First-principles data

## Nb4Co5Sb5 in I-4, Ti substituting for Nb, 1 in 8
DFT-r2SCAN results
remark: doubtful
net spin moment of the cell: 0.945 μB

## aluminate sodalite Al6O12SSr4, aluminum-site tin (Sn_Al), 1 in 12
MS0 results
net spin moment of the cell: 1 μB
largest spin moment on one atom: 0.240 μB

## C2CdCoO6 in R-3, rhombohedral, neutral oxygen vacancy defect (v_O), 40-atom cell
DFT-r2SCAN results
net spin moment of the cell: 12 μB
largest spin moment on one atom: 2.664 μB

## Mg5Zn3O8 in I4/mmm, Cu substituting for Mg (site 2 of 2), 1 in 10
PBEsol+SOC results
net spin moment of the cell: 0.998 μB
largest spin moment on one atom: 0.553 μB
largest orbital moment on one atom, in size: 0.102 μB

## I6NbV in P-31m, trigonal, neutral lithium interstitial defect (Li_i), 24-atom cell
r2SCAN+D3(BJ)-ATM results
remark: doubtful: the run may have ended in a false, metastable or unconverged electronic or spin state
net spin moment of the cell: 7 μB

## O14P4SrV2 in P-1, triclinic, oxygen-site nitrogen (N_O) (site 5 of 7), 1 in 28
DFT-r2SCAN results
net spin moment of the cell: 7 μB
largest spin moment on one atom: 1.643 μB

## Ba2AuO2Br in R-3m, S substituting for Br, 1 in 4
DFT-PBEsol results
net spin moment of the cell: 0.998 μB
largest spin moment on one atom: 0.167 μB

## MgCdZn2O4 in I-4, Cu substituting for Cd, 1 in 5
DFT-r2SCAN results
net spin moment of the cell: 1 μB
largest spin moment on one atom: 0.667 μB

## In2Ge2O7 in Fd-3m, P substituting for O (2-fold site), 1 in 28
DFT-PBEsol results
remark: doubtful
net spin moment of the cell: 0.111 μB
largest spin moment on one atom: 0.034 μB

## CsCaP in P4/nmm, K substituting for Ca, 1 in 8
DFT-PBEsol results
net spin moment of the cell: 1 μB
largest spin moment on one atom: 0.149 μB

## PH4Br in P4/nmm, neutral Br vacancy, 48-atom cell
DFT (LDA) results
remark: doubtful
net spin moment of the cell: 0.481 μB
largest spin moment on one atom: 0.036 μB

## CoMg2O6W in R3, rhombohedral, magnesium-site nickel (Ni_Mg) (site 1 of 2), 1 in 8
r2SCAN+rVV10 results
net spin moment of the cell: 14 μB
largest spin moment on one atom: 2.586 μB

## In3Al3N4P2 in P1, Ge substituting for P (next to 4 Al), 1 in 4
HISS results
remark: doubtful
net spin moment of the cell: 0.333 μB
largest spin moment on one atom: 0.124 μB

## chalcopyrite-type CuN2P, phosphorus-site aluminum (Al_P), 1 in 8
DFT-r2SCAN results
net spin moment of the cell: 2 μB
largest spin moment on one atom: 0.207 μB

## F6Mn2Sr in P-31m, trigonal, neutral fluorine vacancy defect (v_F), 27-atom cell
DFT-PBEsol results
net spin moment of the cell: 29 μB
largest spin moment on one atom: 4.352 μB

## ε-FeSi in P213, Zn substituting for Fe, 1 in 16
r2SCAN+rVV10 results
remark: doubtful: the moment doesn't fit the electron count, so bands are partly filled on this k-mesh
net spin moment of the cell: 12.29 μB
largest spin moment on one atom: 1.665 μB

## calcium titanate-type magnesium aluminate, oxygen-site phosphorus (P_O) (next to 2 Al and 2 Mg), 1 in 40
DFT-r2SCAN results
net spin moment of the cell: 1 μB
largest spin moment on one atom: 0.409 μB

## zinc-blende magnesium selenide in F-43m, cubic, magnesium-site silver (Ag_Mg), 1 in 27
DFT-PBEsol results
net spin moment of the cell: 1 μB
largest spin moment on one atom: 0.171 μB

## Rb2PtBr2I4 in I4/mmm, Se substituting for Br, 1 in 8
TASK results
net spin moment of the cell: 0.997 μB
largest spin moment on one atom: 0.526 μB

## BiNbO4 in P-1, Mo substituting for Bi (6-fold site), 1 in 4
PBEsol+SOC results
net spin moment of the cell: 2.978 μB
largest spin moment on one atom: 2.301 μB
largest orbital moment on one atom, in size: 0.097 μB

## Mo2Se2Te4W in P-6m2, hexagonal, neutral hydrogen interstitial defect (H_i), 36-atom cell
r2SCAN+rVV10 results
remark: doubtful
net spin moment of the cell: 0.252 μB
largest spin moment on one atom: 0.130 μB

## keatite (silica), silicon-site arsenic (As_Si) (site 1 of 2), 1 in 12
DFT (LDA) results
net spin moment of the cell: 1 μB
largest spin moment on one atom: 0.226 μB

## LuVO4 in C2/c, Ga substituting for V, 1 in 4
vdW-DF-cx results
net spin moment of the cell: 1.999 μB
largest spin moment on one atom: 0.501 μB

## I2O15S4 in P1, triclinic, iodine-site selenium (Se_I) (site 1 of 2), 25% Se
DFT (LDA) results
net spin moment of the cell: 1 μB